Calculations on self-trapped holes (a peroxide at charge +2) in amorphous InGaZnO4 (cooled at 3 K/ps) (on atoms within a few Å of an O site at the top of the valence band, originally bonded to Zn at 1.86 Å, In at 2.03 Å, In at 2.10 Å) with HSE06 (relaxed in HSE06) (remark: a learned potential made the glass; not checked against measurements, and a related check on crystals missed; one site in one model) yield an E_CBM - E(2+/0) of 1.44 eV, an E_CBM - E(2+/+) of 0.89 eV, an E_CBM - E(+/0) of 2.00 eV, an E(2+/0) - E_VBM of 1.15 eV, an E(2+/+) - E_VBM of 1.71 eV and an E(+/0) - E_VBM of 0.60 eV.